First-principles data

Task: estimate the SevenNet-0 (machine-learned potential) result for MgRuO4 (I41/a, no. 88) (remark: without LO-TO splitting).
Answer: ω_max(Γ) 794 1/cm

Q: What does HSE06 give for Fe2V2O7 (C2/c, no. 15)?
A: The largest on-site spin moment is 3.403 Bohr magnetons.

Task: estimate the HSE06 result for Mg4La4Zn3CdIn4 (P-43m, no. 215) (remark: doubtful: differences from other cells or methods may come from unequal k-meshes, smearings or other settings).
Answer: G_Hill 17.63 GPa, Hill Young's modulus EH 47.25 GPa, elastic tensor component C11 65.93 GPa, elastic tensor component C12 41.01 GPa and elastic tensor component C44 22.24 GPa

Task: estimate the r²SCAN result for IrCo2CuAl4 (R-3m, no. 166).
Answer: calculated VBM–CBM gap 0.00 eV